At the SOGGA level, AuGaTe$_2$ in I-42d (remark: without LO-TO splitting) shows a highest optical phonon frequency at Γ of 203 cm-1. According to hybrid DFT (HSE06), beryllium oxide in P6$_3$/m (at 4.5 GPa) has a calculated minimum vertical band gap of 8.475 eV. Experimentally, BeO (P63mc) at ambient pressure has a band gap of 10.59 eV (ground-state structure, not zinc-blende; at Γ). According to DFT (r2SCAN), CsAu3Te2 in P-3m1 (remark: doubtful: it relaxed to a cell whose proportions differ from the given one's by over 8%) has a hole eff. mass (directional harmonic avg.) of 0.938 m_e. At the DFT (PBEsol) level, Cs4TeSeS4 in Cm shows a volume of 33.8 Å^3/atom. At the MACE-MPA-0 (machine-learned potential) level, MgLa$_2$ZrO$_6$ in C2/m (remark: without LO-TO splitting) shows a highest optical phonon frequency at Γ of 663 cm-1. At the HSEsol+SOC level, PbSnSSe in P2/m shows a volume of 25.7 Å^3/atom. At the PET-OMAD-S (machine-learned potential) level, ordered Sc$_{0.5}$Al$_{0.5}$N in P3m1 (-1.6% biaxial strain in the (0001) plane) shows a strain energy of 4.339 meV/atom and an average in-plane stress (tensile positive) of -3.724 GPa. At the HSE12 level, Ba2AuAl2 in R-3m shows a calculated E$_g$ of 0.00 eV.